First-principles data

Compound, System, Theory, Remark, Result
a shorted capacitor of polar (Pca21) Hf0.5Zr0.5O2 (111) between Pt(111) electrodes, "6 cation planes thick, ordered alloy, fcc Pt strained to fit the film, abrupt single-domain model, polarization counted from cubic fluorite, polarized from bottom to top, with one O vacancy just above cation plane 4 from the bottom (by its place in the cubic fluorite), on a site that is fourfold in the bulk, one per 45 Å², neutral cell, planes counted from the interface that the polarization points away from", r2SCAN+rVV10, not checked against measurements; an electrode reconstructed, N(E_F) in cation plane 1 0.035 per eV per cation; N(E_F) in cation plane 2 0.0023 per eV per cation; N(E_F) in cation plane 3 0.00023 per eV per cation; N(E_F) in cation plane 4 0.00059 per eV per cation; N(E_F) in cation plane 5 0.0038 per eV per cation; N(E_F) in cation plane 6 0.057 per eV per cation
ZrO2 in the antipolar Pbca structure with a cation-site Ce doping level of 12.5%, "film constrained in plane to the (111) net of the polar phase, biaxially strained by 0%, own lowest-energy orientation, alloy modeled by one Zr28Ce4O64 SQS", r2SCAN+rVV10, -, mean q_B(Ce) 2.41 e; mean q_B(Zr) 2.69 e; mean q_B(O) -1.33 e
reaction SiF2(OH)(CH3) + H2O2 → SiF2(OH)(OCH3) + H2O in aqueous solution, "non-ionized species at 1 mol·L⁻¹ in pure water, solvent not modeled explicitly", r2SCAN-D4/SMD//B3LYP-D4, checked against only a few measurements, Gibbs free energy of reaction at 25 °C -312.2 kJ/mol
the aqueous cleavage of the Si-Ge bond of Si(GeH3)(OH)2-GeH3 (a cluster model of SiGe) by F⁻, "1 further explicit water, etchant at 1 mol/L, associative path", ωB97M-V/SMD//B3LYP-D4, "this method missed its lab check; with so few waters the separated reactants lie too high, so the etchant seems too reactive", "E_elec(RC) rel. to isolated reactants -63.3 kJ/mol; ΔE‡_el (separated reactants → TS1, Si-F bond formation) -44.3 kJ/mol; electronic energy of the first intermediate (adduct) relative to the separated reactants -68.7 kJ/mol; electronic energy of the second transition state (Si–Ge bond breaking) with respect to the isolated reactants -60.8 kJ/mol; ΔE_elec of INT2 (bond broken, new group on the center) vs. separated reactants -80.3 kJ/mol; E_elec(TS3, H transfer) − ΣE_elec(isolated reactants) -48.7 kJ/mol"
amorphous ZrO2 film between (111)-oriented platinum electrodes, O atom (bonded to 3 Zr at 2.02 to 2.52 Å; 4.4 Å into the amorphous ZrO2 from the electrode's outer plane) in a stack, PBEsol ΔSCF on r2SCAN geometries, atoms' shifts narrowly missed their lab check; one small model of the interface; the shift's zero is unsure by a few tenths of an eV, "O 1s XPS chemical shift referenced to the average binding energy of amorphous ZrO2 sites 3 to 5.5 Å from the metal -0.29 eV; O 1s binding energy shift due to initial-state effects, relative to the mean over O atoms in the amorphous ZrO2 lying 3 to 5.5 Å from the metal -0.11 eV; O 1s binding-energy shift due to final-state effects (reference: average line in amorphous ZrO2, 3 to 5.5 Å from the metal) -0.18 eV"
"initially bare Ge(100), with buckled dimers (p(2×2)), then modified (added F: 9.4 per nm²)", "recoil ejection of GeF from the surface, kick along the outward normal to the group GeF as a whole, which has 2 Ge-Ge and 2 Ge-F bonds to the surface and whose Ge lies 1.73 Å below the highest atom, 1.28 nm² cell at 0 K, one trajectory after a recoil of 5.927 eV", r2SCAN molecular dynamics, -, attractive force drawing GeF back to the surface after 150.38 fs 0.50 eV/Å; attractive force drawing GeF back to the surface after 179.8 fs 0.32 eV/Å; attractive force drawing GeF back to the surface after 212.49 fs 0.32 eV/Å
reactant complex of the gas-phase oxidative addition Rh(MeCp) + CH3OH → RhH(CH3O)(MeCp), S = 1, r2SCAN-D4//ωB97X-D3(BJ), not checked against measurements, "H_rel (298 K, separated reactants as zero) -78.0 kJ/mol"
tetragonal P4mm PbTiO3(001) ferroelectric capacitor with Pt(001) electrodes under short-circuit boundary conditions, "17 cation planes thick, ending in TiO2, fcc Pt strained to fit the film, abrupt single-domain model, with Al in place of all the outermost cations at its top interface, polarized toward the top interface, reached by spontaneous reversal from the opposite polarity, planes counted from the interface that the polarization points away from", r2SCAN+rVV10, not checked against measurements, N(E_F) in cation plane 7 3.2e-06 per eV per cation; N(E_F) in cation plane 8 1.3e-06 per eV per cation; N(E_F) in cation plane 9 5.8e-06 per eV per cation; N(E_F) in cation plane 10 1.1e-05 per eV per cation; N(E_F) in cation plane 11 0.00019 per eV per cation; N(E_F) in cation plane 12 9.7e-05 per eV per cation